* ZnCdGaAl3O8 [No. 160], (0001) in-plane biaxial strain of +1.5%, no out-of-plane cell relaxation: MACE-MPA-0 (machine-learned potential) energy relative to the unstrained cell 5.789 meV/atom, mean in-plane stress, positive in tension 5.639 GPa
* W2MoO9 [No. 65], +2.25% (001) biaxial strain: PBE calculated band gap 0.25 eV
* Mo4SSe7 [No. 6]: HSE06@PBE calculated smallest direct gap 1.479 eV
* WTe2 [R3m]: optB88-vdW lowest optical phonon at the zone centre (negative if imaginary) 116.9 cm⁻¹
* B2S2Te [I41md], at 4.5 GPa: HSE06@PBE calculated band gap 2.69 eV
* Si5C4Ge [R3m]: PBEsol (remark: doubtful) density of states within about 0.2 eV of the Fermi level 0.128 states/eV per atom
* Fe2Co2Ni [No. 107]: MACE-MPA-0 (machine-learned potential) (remark: without LO-TO splitting) top optical phonon 242 cm⁻¹
* VOCl, free-standing 2D crystal, +1% equibiaxial in-plane strain: r2SCAN electron affinity 5.58 eV
* CuMnO2 [P-1], at 10 GPa: LAK net moment 0.00 μB per atom
* In2GeSiO7 [No. 8], +1.5% (100) biaxial strain: PBE volume 13.1 Å³ per atom
* 2H-ZnS: PBE calculated smallest direct gap 2.211 eV [measured: band gap 3.91 eV (2H, 2 K, gap at Gamma)]
* Zn4SSe2Te [No. 25]: PBEsol lowest optical phonon at the zone centre (negative if imaginary) 50.41 cm⁻¹